At the MACE-MPA-0+D3(BJ) (machine-learned potential) level, TiSn3Se8 (P-3m1, trigonal) shows a shear modulus (Hill average) of 16.89 GPa, a Young's modulus (Hill average) of 41.09 GPa, an elastic constant C11 of 96.62 GPa, an elastic constant C12 of 29.38 GPa, an elastic constant C13 of 4.06 GPa and an elastic constant C33 of 19.55 GPa.
According to DFT-PBEsol, GaVS4 (Cmmm, orthorhombic) (at 2.5 GPa) (remark: doubtful) has a density of states within about 0.2 eV of the Fermi level of 0.405 states/eV per atom.
At the DFT-PBE level, Na2YTe2F (Cmmm) shows a transverse speed of sound in a polycrystal of 2.207 km/s and an elastic Debye temperature of 238.4 K.
According to HSE06@PBE, CSi5N8 (I-4, tetragonal) (-1.5% uniaxial strain along [001], other dimensions held) has a computed band gap of 3.71 eV.
At the DFT-HSE06 level, Sr2CdP2 (Ibam, orthorhombic) (on the lattice of Sr2ZnP2) shows a computed band gap of 1.42 eV.
At the DFT-PBE level, WMoNi3Al7 (P312, trigonal) (on the lattice of WMoPt3Al7) shows a density of states within about 0.4 eV of the Fermi level of 0.695 states/eV per atom.
According to DFT-PBE, Ti3ZrNb2N6 (P3m1, trigonal) has a density of states within about 0.4 eV of the Fermi level of 0.434 states/eV per atom.
According to PW91, PtNi3Cu2Al4 (P3m1) (-0.5% biaxial strain in the (10-10) plane) has a computed band gap of 0.00 eV.
According to DFT-PBE, BaSrZr2O6 (Pmm2, orthorhombic) (remark: doubtful: it includes the strain energy of another functional's geometry) has a formation energy of -3.25 eV/atom.
At the DFT-PBE level, ZnAl2O4 spinel (Fd-3m, cubic) shows a mean electron effective mass of 0.34 m_e.
At the DFT-r2SCAN level, InAlO3 (Cm, monoclinic) (-2.25% uniaxial strain along [001]) shows a computed smallest direct gap of 2.427 eV.
At the PW91 level, ZnZrO3 (R3c, rhombohedral) shows a computed smallest direct gap of 3.817 eV.